{"compound": "In3GaAl4N8", "space_group": "Cm", "system": "neutral vacant aluminum site (site 3 of 4), 32-atom host supercell", "method": "r2SCAN", "net spin moment of the cell [μB]": 3, "largest spin moment on one atom [μB]": 0.586}
{"compound": "MgCrGaS4", "space_group": "Imma", "system": "antimony at the sulfur position (next to 1 Cr, 2 Ga and 1 Mg), substituted fraction x = 1/16", "method": "LDA", "remark": "doubtful: the moment doesn't fit the electron count, so bands are partly filled on this k-mesh", "net spin moment of the cell [μB]": 11.67, "largest spin moment on one atom [μB]": 2.669}
{"compound": "scheelite-type ScVO4", "space_group": "I41/a", "system": "neutral vacant vanadium site, 24-atom host supercell", "method": "PBEsol+U", "net spin moment of the cell [μB]": 4.999, "largest spin moment on one atom [μB]": 0.795}
{"compound": "gamma-GaSe", "space_group": "R3m", "system": "Ru substituting for Se (site 2 of 2), 1 in 14", "method": "HLE16", "net spin moment of the cell [μB]": 2.002, "largest spin moment on one atom [μB]": 1.937}
{"compound": "Ga8N7P", "space_group": "Cm", "system": "neutral Ga vacancy (site 2 of 6), 32-atom cell", "method": "MS1", "net spin moment of the cell [μB]": 1, "largest spin moment on one atom [μB]": 0.268}
{"compound": "MgPbSn2Te4", "space_group": "P2/m", "system": "Sb substituting for Pb, 1 in 4", "method": "PBEsol", "remark": "doubtful", "net spin moment of the cell [μB]": 0.112, "largest spin moment on one atom [μB]": 0.032}
{"compound": "In3GaAl4P8", "space_group": "P3m1", "system": "silicon at the gallium position, substituted fraction x = 1/4", "method": "LDA", "remark": "doubtful", "net spin moment of the cell [μB]": 0.340, "largest spin moment on one atom [μB]": 0.095}
{"compound": "Cu2CdSnTe4", "space_group": "I-42m", "system": "iron at the copper position, Fe doping level: 12.5%", "method": "optPBE-vdW", "remark": "doubtful: the moment doesn't fit the electron count, so bands are partly filled on this k-mesh", "net spin moment of the cell [μB]": 3.163, "largest spin moment on one atom [μB]": 2.840}